Simulation summary

Task: estimate the DFT-HSE06 result for RbIBrCl [Cm, No. 8].
Answer: calculated energy band gap 2.9 eV

Task: estimate the G0W0 with spin-orbit coupling result for KNaSb2S4 [C2, No. 5].
Answer: calculated energy band gap 2.3 eV